{"formula": "AgCuInGaTe4", "sg": "I-4, tetragonal", "case": "(101) surface plane", "xc": "r2SCAN+rVV10", "γ_surf [J/m2]": 0.5}
{"formula": "L12 TiAl3", "sg": "Pm-3m", "case": "(221) surface", "xc": "r2SCAN", "γ_surf [J/m2]": 1.4}
{"formula": "MnIr2", "sg": "I4/mmm", "case": "(103) surface", "xc": "r2SCAN+rVV10", "γ_surf [J/m2]": 2.7}
{"formula": "Ba3IrO7", "sg": "P4/mbm, tetragonal", "case": "(301) surface plane", "xc": "r2SCAN", "γ_surf [J/m2]": 0.6}
{"formula": "orthorhombic calcium titanium oxide", "sg": "Pnma, orthorhombic", "case": "(120) surface plane", "xc": "r2SCAN+rVV10", "γ_surf [J/m2]": 1.5}
{"formula": "K4TeO5", "sg": "I4, tetragonal", "case": "(101) surface plane", "xc": "r2SCAN", "remark": "may be polar", "γ_surf [J/m2]": 0.5}
{"formula": "TaFeB", "sg": "P-62m, hexagonal", "case": "(20-21) surface plane", "xc": "r2SCAN", "γ_surf [J/m2]": 3.4}
{"formula": "Ru2Ge3", "sg": "P-4c2, tetragonal", "case": "(113) surface plane", "xc": "r2SCAN", "remark": "may be polar", "γ_surf [J/m2]": 1.8}
{"formula": "Tb2Co2In", "sg": "Cmmm, orthorhombic", "case": "(010) surface plane", "xc": "r2SCAN", "γ_surf [J/m2]": 1.1}
{"formula": "Li2CoIn8", "sg": "P4/mmm, tetragonal", "case": "(102) surface plane", "xc": "r2SCAN", "γ_surf [J/m2]": 0.6}
{"formula": "MnAs2O6", "sg": "P-31m, trigonal", "case": "(10-11) surface plane", "xc": "r2SCAN+U", "γ_surf [J/m2]": 1.0}
{"formula": "Fe6CoSi", "sg": "P4/mmm, tetragonal", "case": "(113) surface plane", "xc": "r2SCAN", "γ_surf [J/m2]": 2.4}
{"formula": "ZrNb2C2", "sg": "Immm", "case": "(010) surface", "xc": "r2SCAN", "γ_surf [J/m2]": 2.1}
{"formula": "ScGeO", "sg": "P4/nmm, tetragonal", "case": "(001) surface plane", "xc": "r2SCAN", "γ_surf [J/m2]": 1.1}
{"formula": "Sc2InN", "sg": "P63/mmc, hexagonal", "case": "(0001) surface plane", "xc": "r2SCAN", "γ_surf [J/m2]": 1.6}
{"formula": "SrPd2Sn4", "sg": "Cmcm, orthorhombic", "case": "(310) surface plane", "xc": "r2SCAN+rVV10", "γ_surf [J/m2]": 1.0}
{"formula": "Sc3Pt2In3", "sg": "P-62m, hexagonal", "case": "(21-30) surface plane", "xc": "r2SCAN", "γ_surf [J/m2]": 1.4}
{"formula": "Hf4ZnN2", "sg": "Cmcm, orthorhombic", "case": "(130) surface plane", "xc": "r2SCAN", "γ_surf [J/m2]": 1.9}
{"formula": "Ti5Os", "sg": "C2/m", "case": "(111) surface", "xc": "r2SCAN", "γ_surf [J/m2]": 2.3}
{"formula": "Sr2Cd6In", "sg": "P-3m1, trigonal", "case": "(10-10) surface plane", "xc": "r2SCAN", "γ_surf [J/m2]": 0.6}
{"formula": "C5N4", "sg": "I-43m, cubic", "case": "(321) surface plane", "xc": "r2SCAN", "γ_surf [J/m2]": 0.1}
{"formula": "ordered PbZr0.75Ti0.25O3", "sg": "Pm, monoclinic", "case": "(010) surface plane", "xc": "r2SCAN", "γ_surf [J/m2]": 1.2}
{"formula": "MgHgZn2S4", "sg": "I-42m", "case": "(110) surface", "xc": "r2SCAN", "γ_surf [J/m2]": 0.5}
{"formula": "DyZn", "sg": "Pm-3m, cubic", "case": "(211) surface plane", "xc": "r2SCAN", "remark": "perhaps lowered by a distortion", "γ_surf [J/m2]": 1.3}
{"formula": "γ′-tetrairon mononitride", "case": "(110) surface plane", "xc": "r2SCAN", "γ_surf [J/m2]": 2.1}
{"formula": "K2Mg2Si2O7", "sg": "P-31m, trigonal", "case": "(10-10) surface plane", "xc": "r2SCAN", "γ_surf [J/m2]": 0.8}
{"formula": "ErRhIn", "sg": "P-62m, hexagonal", "case": "(30-32) surface plane", "xc": "r2SCAN", "γ_surf [J/m2]": 1.3}
{"formula": "Mg3WO6", "sg": "P21/c", "case": "(001) surface", "xc": "r2SCAN", "γ_surf [J/m2]": 1.3}
{"formula": "Nb2PtTe6", "sg": "C2/m, monoclinic", "case": "(20-1) surface plane", "xc": "r2SCAN+rVV10", "γ_surf [J/m2]": 0.2}
{"formula": "Fe5Pt", "sg": "Cmmm, orthorhombic", "case": "(331) surface plane", "xc": "r2SCAN", "γ_surf [J/m2]": 2.5}
{"formula": "zinc indium selenide", "sg": "I-4, tetragonal", "case": "(101) surface plane", "xc": "r2SCAN+rVV10", "γ_surf [J/m2]": 0.7}
{"formula": "Ba2Cu2ThS5", "sg": "C2/m, monoclinic", "case": "(100) surface plane", "xc": "r2SCAN+rVV10", "γ_surf [J/m2]": 0.7}